I41/a BaWO4(001) on F-43m GaAs(100) by r2SCAN+rVV10 with HSE06 band edges -> valence offset (film less substrate) -4.56 eV, conduction offset (film less substrate) 0.351 eV
RbNdS2(10-14) (R-3m) on a GeTe(11-20) (R3m) substrate by r2SCAN+rVV10 with HSE06 band edges (remark: 4f levels left out) -> valence offset (film less substrate) -1.63 eV, conduction offset (film less substrate) 0.736 eV
I-42m Cu2CdGeTe4(001) on I-4 ZnAl2Te4(100) by r2SCAN+rVV10 with HSE06 band edges -> valence offset (film less substrate) 1.79 eV, conduction offset (film less substrate) 0.117 eV
CdZnTe2(100) (P-4m2) [zincblende (110)] on a CaCN2(01-12) (R-3m) substrate by r2SCAN+rVV10 with HSE06 band edges -> valence offset (film less substrate) 0.893 eV, conduction offset (film less substrate) -2.43 eV
KCuO2(010) (Cmcm) on an IrP3(110) (Im-3) substrate by r2SCAN+rVV10 with HSE06 band edges -> valence offset (film less substrate) -2.71 eV, conduction offset (film less substrate) -0.460 eV
ScN(100) (Fm-3m) on a Na2PtO2(010) (Immm) substrate by r2SCAN+rVV10 with HSE06 band edges -> valence offset (film less substrate) 0.867 eV, conduction offset (film less substrate) -1.40 eV
SnO(001) (P4/nmm) on a Ga2AsP(100) (P-4m2) [zincblende (110)] substrate by r2SCAN+rVV10 with HSE06 band edges -> valence offset (film less substrate) 0.171 eV, conduction offset (film less substrate) -1.35 eV
AlAs(110) (F-43m) on a CuBr(110) (F-43m) substrate by r2SCAN+rVV10 with HSE06 band edges -> valence offset (film less substrate) 0.434 eV, conduction offset (film less substrate) 0.227 eV
TiO2(100) (P42/mnm) on a Ca4Al6O13(100) (I-43m) substrate by r2SCAN+rVV10 with HSE06 band edges -> valence offset (film less substrate) -0.799 eV, conduction offset (film less substrate) -3.02 eV
P3121 GaAsO4(0001) on R-3c Al2O3(0001), fit 2 by r2SCAN+rVV10 with HSE06 band edges -> valence offset (film less substrate) -1.39 eV, conduction offset (film less substrate) -4.28 eV
Bi2Te3(0001) (R-3m) on a CaTiO3(010) (Pnma) substrate by r2SCAN+rVV10 with HSE06 band edges -> valence offset (film less substrate) 0.239 eV, conduction offset (film less substrate) -3.43 eV
Hg3S2Cl2(100) (I213) on a CuPN2(101) (I-42d) substrate by r2SCAN+rVV10 with HSE06 band edges -> valence offset (film less substrate) -0.820 eV, conduction offset (film less substrate) -1.03 eV
AgAlO2(11-20) (P63/mmc) on a SnO2(100) (P42/mnm) substrate by r2SCAN+rVV10 with HSE06 band edges -> valence offset (film less substrate) 1.56 eV, conduction offset (film less substrate) 1.59 eV
Cmcm Ca3VN3(100) on Pmc21 ScAlN2(010) [wurtzite (10-10)] by r2SCAN+rVV10 with HSE06 band edges -> valence offset (film less substrate) 1.48 eV, conduction offset (film less substrate) -0.821 eV
Pnma GdGaO3(100) on Cmcm NaAlF4(010) by r2SCAN+rVV10 with HSE06 band edges (remark: 4f levels left out) -> valence offset (film less substrate) 2.72 eV, conduction offset (film less substrate) -0.754 eV
InNbO4(010) (P2/c) on a SiO2(10-10) (P3221) substrate by r2SCAN+rVV10 with HSE06 band edges -> valence offset (film less substrate) -0.460 eV, conduction offset (film less substrate) -3.46 eV
MgF2(110) (P42/mnm) on a MoTe2(0001) (P63/mmc) substrate, fit 2 by r2SCAN+rVV10 with HSE06 band edges -> valence offset (film less substrate) -6.35 eV, conduction offset (film less substrate) 2.07 eV
I4/mcm TlInSe2(110) on P63/mmc MoSe2(0001) by r2SCAN+rVV10 with HSE06 band edges -> valence offset (film less substrate) 0.701 eV, conduction offset (film less substrate) 0.248 eV
Gd2O3(110) (Ia-3) on a Si(110) (Fd-3m) substrate by r2SCAN+rVV10 with HSE06 band edges (remark: 4f levels left out) -> valence offset (film less substrate) -3.58 eV, conduction offset (film less substrate) 0.691 eV; vs measured: the interface of Si with Gd2O3: valence band offset = 2.2 eV (in size, film, XPS), conduction band offset = 3.1 eV (Gd2O3's edge is the higher, film, XPS)
ZnSe(110) (F-43m) on a Si(100) (Fd-3m) substrate, fit 4 by r2SCAN+rVV10 with HSE06 band edges -> valence offset (film less substrate) -1.18 eV, conduction offset (film less substrate) 0.0480 eV; vs measured: the interface of Si with ZnSe: valence band offset = 1.25 eV (in size, amorphous Si on cleaved ZnSe, photoemission), conduction band offset = 0.22 eV (ZnSe's edge is the higher, amorphous Si on cleaved ZnSe, photoemission)
PbS(100) (Fm-3m) on a BaO(100) (Fm-3m) substrate by r2SCAN+rVV10 with HSE06 band edges -> valence offset (film less substrate) 1.43 eV, conduction offset (film less substrate) -1.35 eV
RbH(110) (Fm-3m) on a CuInS2(101) (I-42d) substrate by r2SCAN+rVV10 with HSE06 band edges -> valence offset (film less substrate) -1.03 eV, conduction offset (film less substrate) 1.68 eV
InGaP2(112) (P-4m2) [zincblende (110)] on a BaSrTi2O6(100) (I4mm) [perovskite (110)] substrate by r2SCAN+rVV10 with HSE06 band edges -> valence offset (film less substrate) 3.03 eV, conduction offset (film less substrate) 1.51 eV
Cu2ZnSiTe4(001) (I-42m) on a RbErO2(0001) (R-3m) substrate by r2SCAN+rVV10 with HSE06 band edges (remark: 4f levels left out) -> valence offset (film less substrate) -0.269 eV, conduction offset (film less substrate) -4.48 eV